Simulation summary

DFT (r2SCAN) gives a C14 Laves phase Mg$_{2}$Eu(10-10) slab (16.2 Å thick) a surface energy per unit area of 0.66 J m-2.

hybrid DFT (HSE06) predicts that the (110) surface of Fe4Pt3Ni in P4/mmm (5.6 Å film) (remark: doubtful: it includes the strain energy of another functional's geometry) has a surface energy per unit area of 2.05 J m-2.

DFT (r2SCAN) gives an In$_{2}$AlSb$_{3}$(100) slab in #36 (8.9 Å thick) (remark: doubtful: it includes the strain energy of another functional's geometry) a surface energy per unit area of 0.36 J m-2.

SevenNet-l3i5 (machine-learned potential) predicts that the (001) surface of GeSiO4 in P-421m (16.7 Å film) has a surface energy per unit area of 2.26 J m-2.

DFT-PBEsol gives a Nb$_{8}$Ir(001) slab in #69 (13.7 Å thick) a surface energy per unit area of 2.66 J m-2.

hybrid DFT (HSE06) predicts that a Zn$_{4}$SSe$_{2}$Te(11-20) slab in #160 (6.0 Å thick) has a surface energy per unit area of 0.33 J m-2.

DFT (r2SCAN) predicts that an Y$_{3}$Pd$_{2}$Sn$_{3}$(10-10) slab in #189 (13.1 Å thick) has a surface energy per unit area of 1.33 J m-2.

MACE-MPA-0 (machine-learned potential) gives a ScCoTiSi$_{2}$(010) slab in #12 (7.7 Å thick) a surface energy per unit area of 2.06 J m-2.

MACE-MPA-0 (machine-learned potential) predicts that a SrAuP(100) slab in #109 (6.4 Å thick) has a surface energy per unit area of 0.84 J m-2.

PET-OMat-S (machine-learned potential) gives a TiTaW$_{2}$(010) slab in #44 (6.8 Å thick) a surface energy per unit area of 2.54 J m-2.

hybrid DFT (HSE06) predicts that a CoGa$_{2}$(010) slab in #70 (6.5 Å thick) (remark: doubtful: it includes the strain energy of another functional's geometry) has a surface energy per unit area of 1.47 J m-2.

WC gives a La$_{5}$Pt$_{2}$(001) slab in #15 (3.6 Å thick) (remark: doubtful: it includes the strain energy of another functional's geometry) a surface energy per unit area of 1.23 J m-2.